{"formula": "GeTeZr", "sg": "P4/nmm", "xc": "PET-OMAD-S (machine-learned potential)", "remark": "without LO-TO splitting", "highest zone-center phonon frequency [cm⁻¹]": 226}
{"formula": "HfZn2Ge", "sg": "P4/mmm", "xc": "HSE06", "elastic constant C13 [GPa]": 68.28, "elastic constant C33 [GPa]": 154.0, "elastic constant C44 [GPa]": 62.76, "Poisson's ratio (Hill average)": 0.266, "longitudinal speed of sound in a polycrystal [km/s]": 4.408, "transverse speed of sound in a polycrystal [km/s]": 2.488}